First-principles data

Calculations on ZrPtS2Se2 in Pm with PBE+D3(BJ) (remark: doubtful: the gap is so narrow that the bands may be inverted) yield a direction-averaged hole mass m_h (harmonic mean) of 0.646 m0. With rVV10, we obtain for MoSeTe in R3m a direction-averaged hole mass m_h (harmonic mean) of 1.064 m0. Calculations on Mg4ZrGeO8 in I-4 with DFT (LDA) (remark: doubtful) yield a direction-averaged hole mass m_h (harmonic mean) of 2.343 m0. Calculations on a two-dimensional structure of CdI2-type MgI2 (2L) with r2SCAN+D3(BJ) yield a direction-averaged hole mass m_h (harmonic mean) of 0.710 m0. With DFT-PBE, we obtain for Ag2AlGaTe4 in I-4 a direction-averaged hole mass m_h (harmonic mean) of 0.159 m0, a Hill-averaged shear modulus G_H of 16.71 GPa, an E_Hill of 44.21 GPa, a Γ-point frequency of the computational cell's topmost phonon branch of 286.4 cm-1, an enthalpy of mixing ΔH_mix from the I-42d end members AgAlTe2 and AgGaTe2 of 0.811 meV atom⁻¹ and a ν_VRH of 0.323. With DFT-PBEsol, we obtain for ordered Mg0.8Cd0.2S in I-4m2 a direction-averaged hole mass m_h (harmonic mean) of 0.731 m0, a Hill-averaged shear modulus G_H of 17.94 GPa, an E_Hill of 48.86 GPa, an elastic stiffness coefficient c11 of 89.80 GPa and an elastic stiffness coefficient c12 of 35.72 GPa. With r2SCAN+rVV10, we obtain for a two-dimensional structure of beta-ZrNI (2L) a direction-averaged hole mass m_h (harmonic mean) of 0.493 m0. With DFT-PBEsol, we obtain for Cd4TeSe2S in P-42m a direction-averaged hole mass m_h (harmonic mean) of 0.154 m0, a Hill-averaged shear modulus G_H of 15.50 GPa, an E_Hill of 42.28 GPa, a Γ-point frequency of the computational cell's topmost phonon branch of 250.1 cm-1, an enthalpy of mixing ΔH_mix from the P-43m end members Cd4Se3S and Cd4Te3S of 7.843 meV atom⁻¹ and a ν_VRH of 0.364. Calculations on CaCdSi2O6 in C2/c with DFT (LDA) yield a direction-averaged hole mass m_h (harmonic mean) of 2.276 m0. With DFT (LDA), we obtain for MgGe3O4 in Amm2 a direction-averaged hole mass m_h (harmonic mean) of 1.240 m0. With PBE+D3(BJ), we obtain for a sheet of 1T-SnSe2 in P-3m1 (3 layers) a direction-averaged hole mass m_h (harmonic mean) of 1.193 m0. With DFT-PBE, we obtain for YLuO3 in R3c (remark: doubtful) a direction-averaged hole mass m_h (harmonic mean) of 2.295 m0. With DFT (LDA), we obtain for a two-dimensional structure of ordered WSe1.5S0.5 in Cm (1 ML) a direction-averaged hole mass m_h (harmonic mean) of 0.454 m0. Calculations on a sheet of In2SeS in P3m1 (2 layers) with DFT (LDA) yield a direction-averaged hole mass m_h (harmonic mean) of 2.367 m0. Calculations on a sheet of ZrSn2S6 in C2/m (1 layer) with DFT (LDA) yield a direction-averaged hole mass m_h (harmonic mean) of 0.312 m0. Calculations on epsilon-InSe in P-6m2 with PBE+D3(BJ) (remark: doubtful: the gap is so narrow that the bands may be inverted) yield a direction-averaged hole mass m_h (harmonic mean) of 0.101 m0. As measured, InSe (hexagonal) has a hole mass of 0.5 m_e (in the basal plane). Calculations on Al2In2PAs2Sb in Pmm2 with PBE+D3(BJ) (remark: doubtful) yield a direction-averaged hole mass m_h (harmonic mean) of 0.344 m0. Calculations on ordered GaTe0.5Se0.5 in P3m1 with DFT (LDA) (remark: doubtful: the gap is so narrow that the bands may be inverted) yield a direction-averaged hole mass m_h (harmonic mean) of 0.155 m0. With PBE+D3(BJ), we obtain for CaMg3Cl8 in C2/m a direction-averaged hole mass m_h (harmonic mean) of 1.280 m0, a Hill-averaged shear modulus G_H of 11.42 GPa, an E_Hill of 28.82 GPa, a Γ-point frequency of the computational cell's topmost phonon branch of 336.6 cm-1, an enthalpy of mixing ΔH_mix from the P-3m1 end members MgCl2 and CaCl2 of 18.54 meV atom⁻¹ and a ν_VRH of 0.262. Calculations on W2MoS3Se3 in Cm with PBE+D3(BJ) yield a direction-averaged hole mass m_h (harmonic mean) of 0.764 m0. Calculations on YInSSe2 in R3m with GLLB-SC yield a direction-averaged hole mass m_h (harmonic mean) of 0.704 m0. With DFT-r2SCAN, we obtain for KRb3Ni2O4 in Amm2 (remark: doubtful) a direction-averaged hole mass m_h (harmonic mean) of 1.949 m0. Calculations on NaBaSrO6Cl in F-43m with DFT-PBE (remark: doubtful) yield a direction-averaged hole mass m_h (harmonic mean) of 1.816 m0. With DFT-PBE, we obtain for Cd3F2BrCl3 in Fmm2 (remark: doubtful) a direction-averaged hole mass m_h (harmonic mean) of 1.137 m0. With DFT-r2SCAN, we obtain for β-quartz-type BeF2 (remark: doubtful) a direction-averaged hole mass m_h (harmonic mean) of 4.787 m0. With DFT-PBE, we obtain for Li4Sr3PbN4 in I-42m a direction-averaged hole mass m_h (harmonic mean) of 2.302 m0 and a Γ-point frequency of the computational cell's topmost phonon branch of 622.5 cm-1. Calculations on Cd2HgZn5S8 in Pm with PBE+D3(BJ) yield a direction-averaged hole mass m_h (harmonic mean) of 0.429 m0 and an enthalpy of mixing ΔH_mix from the Pm end members Hg3Zn5S8 and Cd3Zn5S8 of 0.322 meV atom⁻¹. With rev-vdW-DF2, we obtain for a sheet of monoclinic GeP in C2/m (2 layers) a direction-averaged hole mass m_h (harmonic mean) of 0.556 m0. Calculations on SnGeSc2Te5 in Cm with DFT-PBE yield a direction-averaged hole mass m_h (harmonic mean) of 0.213 m0 and a Γ-point frequency of the computational cell's topmost phonon branch of 208.8 cm-1. With r2SCAN+D3(BJ), we obtain for Sb2Se2Te in R-3m a direction-averaged hole mass m_h (harmonic mean) of 0.245 m0. With DFT (LDA), we obtain for Li6VBr8 in Fm-3m a direction-averaged hole mass m_h (harmonic mean) of 4.261 m0 and a highest spin moment of any atom of 2.553 μ_B. With DFT-r2SCAN, we obtain for ScTaO4 in I-4m2 a direction-averaged hole mass m_h (harmonic mean) of 1.822 m0.